MnC2 (P6/mmm), on the lattice of MnB2 by DFT (PBEsol) → density of states within about 0.4 eV of the Fermi energy 0.889 states/eV per atom, highest Γ-point phonon frequency of the simulation cell 385.5 1/cm, maximum spin magnetic moment on a single atom 1.984 μB
V6CN2 (P312) by HSE06 hybrid DFT → elastic stiffness coefficient c33 530.6 GPa, elastic stiffness coefficient c44 167.4 GPa, Hill-averaged Poisson ratio 0.270, polycrystalline longitudinal sound velocity 9.128 km s⁻¹, transverse wave speed c_T in a polycrystalline solid 5.123 km s⁻¹, elastic Debye temperature θ_D 782.2 K
ZnMgLi2As2 (P-4m2) by rev-vdW-DF2 → volume per atom 18.6 A^3/atom
Pd5Rh (P4/mmm), -2% biaxial strain in the (100) plane by rev-vdW-DF2 → volume per atom 14.5 A^3/atom
Al2Se5 (I4/m), -1% uniaxial strain along [100] by DFT (PBEsol) → volume per atom 23.4 A^3/atom
Al3GaP2Sb2 (P-4m2), -1% uniaxial strain along [001] by r2SCAN+D4+SOC → volume per atom 24.2 A^3/atom
NiCoGeSi3 (R3m), -0.8% uniaxial strain along [0001] by vdW-DF2 → volume per atom 14.8 A^3/atom
InZn3Ca (I4mm) by SevenNet-l3i5 (machine-learned potential) → minimum optical phonon frequency ω_min at the Γ point (imaginary modes negative) 30.03 1/cm
Ta3Nb3Pt2 (R32) by DFT (PBEsol) (remark: doubtful) → bulk resistivity at room temperature 318.9 μΩ-cm
Be3N2 (P63/mmc), +1.2% biaxial strain in the (0001) plane by DFT (PBEsol) → energy difference ΔE with respect to the unstrained lattice 3.437 meV/atom, average in-plane normal stress (+ tensile, − compressive) 6.613 GPa
WC-type TaC, +1.12% shear strain between [11-20] and [1-100] by DFT (PBEsol) → density of states within about 0.2 eV of the Fermi energy 0.813 states/eV per atom, mean Fermi velocity ⟨v_F⟩ 3.740 10⁵ m/s, energy difference ΔE with respect to the unstrained lattice 0.785 meV/atom, shear stress component 1.964 GPa
GaLiSSe (I212121), -1% biaxial strain in the (010) plane by HSE06+BSE → n(589 nm) with excitonic effects 2.571